formula	space group	case	method	remark	ΔEf [eV atom⁻¹]	measured
MgHf2In3	P4/mmm	-	MACE-MPA-0 (machine-learned potential)	-	-0.12	-
GdPtSi	I4_1md, No. 109	-	hybrid DFT (HSE06)	doubtful: it includes the strain energy of another functional's geometry	-1.24	-
Sc6Te4S	C2/m, No. 12	-	DFT (r2SCAN)	-	-1.27	-
InAlPSb	Cc, No. 9	-	DFT (PBEsol)	-	-0.22	-
CaAgSb	Pnma, No. 62	-	PET-MAD-S 1.6 (machine-learned potential)	-	-0.80	-
Ta3MoC4	Pm-3m, No. 221	-	DFT (PBEsol)	-	-0.49	-
Li2MgSnSe2S2	Pc	-	DFT (LDA)	doubtful: it includes the strain energy of another functional's geometry	-1.03	-
Co3PdNi	Cmcm, No. 63	-	BEEF-vdW	doubtful: it includes the strain energy of another functional's geometry	0.07	-
PdNb2Te6	C2/m, No. 12	-	DFT (r2SCAN)	doubtful: it includes the strain energy of another functional's geometry	-0.47	-
Ga6NSb2PAs2	Pm, No. 6	-	hybrid DFT (HSE06)	doubtful: it includes the strain energy of another functional's geometry	-0.18	-
Sc4InGaN2	P-6m2, No. 187	-	SevenNet-l3i5 (machine-learned potential)	-	-1.27	-
Nb2MnPd	P4/mmm, No. 123	-	DFT (PBEsol)	-	-0.18	-
Zn4AsP7	P1, No. 1	-	DFT (r2SCAN)	-	-0.30	-
Sc2RuZn2	I4/mmm	-	DFT (PBEsol)	-	-0.42	-
LaY4P5	Immm	-	optB88-vdW	doubtful: it includes the strain energy of another functional's geometry	-1.74	-
ScSbSe2Te	Cm	sheet, 1 layer	DFT (LDA)	doubtful: it includes the strain energy of another functional's geometry	-0.86	-
CuHg3Co4S8	R-3m	-	hybrid DFT (HSE06)	doubtful: it includes the strain energy of another functional's geometry	-0.28	-
K2RhF6	P-3m1, No. 164	-	DFT (r2SCAN)	-	-2.46	-
γ2-Mn5Al8	R3m	-	r²SCAN+rVV10	-	-0.18	formation enthalpy = -40.8 kcal/mol (298 K)
CuCo2Sn2	Pmma, No. 51	-	DFT (LDA)	doubtful: it includes the strain energy of another functional's geometry	-0.16	-
La4Cs4SeS3Te4	R3m	-	DFT (PBEsol)	-	-1.66	-
Nb3Ru4Al	P4/mmm	-	DFT (r2SCAN)	-	-0.44	-
PbCdZn2Se4	I-4, No. 82	-	MACE-MPA-0+D3(BJ) (machine-learned potential)	-	-0.52	-
Bi3AsS3	P2_1/m, No. 11	-	DFT (PBEsol)	-	-0.25	-
Mg4YPt5	P4/mmm, No. 123	-	MACE-MPA-0 (machine-learned potential)	-	-0.90	-
HfPd3Al2	P-3m1, No. 164	-	N12	doubtful: it includes the strain energy of another functional's geometry	-0.78	-
Zr3Au2Zn4	C2/m	-	BEEF-vdW	doubtful: it includes the strain energy of another functional's geometry	-0.35	-
Y2Pt6Si	R-3m, No. 166	-	DFT (PBEsol)	-	-1.09	-
Nb2O3	R-3, No. 148	-	hybrid DFT (HSE06)	-	-2.53	-
TaWS3Te	Cm, No. 8	2D sheet, 1 ML	DFT (LDA)	doubtful: it includes the strain energy of another functional's geometry	-0.83	-
TeSe2O6	P2_1/c, No. 14	-	MACE-MPA-0 (machine-learned potential)	-	-0.96	-
Fe2Pd3Au	P4/mmm	-	DFT (PBEsol)	-	-0.06	-